CdMg2Se2Te [Cmc21] was studied in DFT (LDA), where its hole effective mass (harmonic mean over directions) equals 0.369 m_0.
As4In5P [I-4, tetragonal] was studied in DFT (r2SCAN) (remark: doubtful: the gap is so narrow that the bands may be inverted), where its hole effective mass (harmonic mean over directions) equals 0.053 m_0.
Within OFR2, Cl4LiNa3 [Imm2, orthorhombic] (remark: doubtful: the cell isn't fully relaxed) is found to have a hole effective mass (harmonic mean over directions) of 1.372 m_0.
GaO3Sc [R32, rhombohedral] was studied in DFT-PBEsol (remark: doubtful), where its hole effective mass (harmonic mean over directions) equals 1.376 m_0.
Within DFT (r2SCAN), Rb2SSb2SeTe2 [P1, triclinic] (remark: doubtful) is found to have a hole effective mass (harmonic mean over directions) of 1.322 m_0.
Within DFT (r2SCAN), Al4AsP2Sb [I-42m, tetragonal] is found to have a hole effective mass (harmonic mean over directions) of 0.294 m_0.
Within WC, BiNaO6Sc2 [R3, rhombohedral] (remark: doubtful) is found to have a hole effective mass (harmonic mean over directions) of 5.026 m_0.
RbNaO [F-43m] was studied in DFT-PBEsol (remark: doubtful), where its hole effective mass (harmonic mean over directions) equals 3.262 m_0.
B2InLuO6 [R-3, rhombohedral] was studied in DFT-PBEsol, where its hole effective mass (harmonic mean over directions) equals 1.477 m_0, its Voigt–Reuss–Hill shear modulus equals 69.08 GPa, its isotropic Young's modulus in the Voigt–Reuss–Hill (VRH) scheme equals 181.2 GPa, its highest Γ-point phonon frequency of the simulation cell equals 1222 cm-1, its mixing enthalpy with respect to R-3c LuBO3 and R-3c InBO3 equals -0.762 meV per atom and its ν_VRH equals 0.312.
Within DFT-PBEsol, Al3GaS6 [P1] is found to have a hole effective mass (harmonic mean over directions) of 1.387 m_0, a Voigt–Reuss–Hill shear modulus of 24.07 GPa, an isotropic Young's modulus in the Voigt–Reuss–Hill (VRH) scheme of 58.29 GPa, a highest Γ-point phonon frequency of the simulation cell of 493.7 cm-1, a mixing enthalpy with respect to Cc Ga2S3 and Cc Al2S3 of 1.959 meV per atom and a ν_VRH of 0.211.
Sr2AuAs [R3m] was studied in mTASK, where its hole effective mass (harmonic mean over directions) equals 1.385 m_0.
Within DFT (r2SCAN), CaMgRb2Sb2 [P-4m2, tetragonal] (remark: doubtful) is found to have a hole effective mass (harmonic mean over directions) of 0.893 m_0.
Within DFT (LDA), CaMg2CdO4 [Cmmm] (remark: doubtful) is found to have a hole effective mass (harmonic mean over directions) of 0.884 m_0.
Within rev-vdW-DF2, HInSSi2 [P3m1, trigonal] (remark: doubtful: two programs disagree under rev-vdW-DF2) is found to have a hole effective mass (harmonic mean over directions) of 0.431 m_0.
Within DFT-PBEsol, Ag2MgS2Se2Si [Pc, monoclinic] (remark: doubtful) is found to have a hole effective mass (harmonic mean over directions) of 0.677 m_0.
CsSbTe2 [R-3m, rhombohedral] was studied in DFT (r2SCAN) (remark: doubtful), where its hole effective mass (harmonic mean over directions) equals 0.521 m_0.
CaI6In2Mg [Pm, monoclinic] was studied in MVS, where its hole effective mass (harmonic mean over directions) equals 0.740 m_0.
Within optB88-vdW, Al4PAs3 [Amm2] is found to have a hole effective mass (harmonic mean over directions) of 0.265 m_0.
Within rVV10, Bi4S3SeTe2 [Pm, monoclinic] is found to have a hole effective mass (harmonic mean over directions) of 0.530 m_0, a highest Γ-point phonon frequency of the simulation cell of 216.8 cm-1 and a mixing enthalpy with respect to R-3m Bi2Se2Te and R-3m Bi2S2Te of 0.603 meV per atom.
GaNaS2 [P-3m1, trigonal] was studied in DFT-PBEsol, where its hole effective mass (harmonic mean over directions) equals 0.560 m_0, its Voigt–Reuss–Hill shear modulus equals 31.31 GPa, its isotropic Young's modulus in the Voigt–Reuss–Hill (VRH) scheme equals 79.86 GPa, its elastic stiffness coefficient c11 equals 122.8 GPa and its elastic stiffness coefficient c12 equals 47.61 GPa.
AgPoRb [P4/nmm, tetragonal] was studied in rSCAN, where its hole effective mass (harmonic mean over directions) equals 0.229 m_0.
Within DFT (r2SCAN), Y2HfTiN2O4 [C2] is found to have a hole effective mass (harmonic mean over directions) of 1.178 m_0 and a highest Γ-point phonon frequency of the simulation cell of 874.6 cm-1.
Within DFT-PBEsol, Al2As6GaIn3 [P-4m2, tetragonal] is found to have a hole effective mass (harmonic mean over directions) of 0.071 m_0, a Voigt–Reuss–Hill shear modulus of 32.55 GPa, an isotropic Young's modulus in the Voigt–Reuss–Hill (VRH) scheme of 83.31 GPa, an elastic stiffness coefficient c11 of 113.6 GPa and an elastic stiffness coefficient c12 of 27.62 GPa.
Mg2Hg3Zn3S8 [P3m1] was studied in DFT-PBEsol, where its hole effective mass (harmonic mean over directions) equals 0.344 m_0, its Voigt–Reuss–Hill shear modulus equals 20.03 GPa, its isotropic Young's modulus in the Voigt–Reuss–Hill (VRH) scheme equals 54.41 GPa, its elastic stiffness coefficient c11 equals 89.04 GPa and its elastic stiffness coefficient c12 equals 50.38 GPa.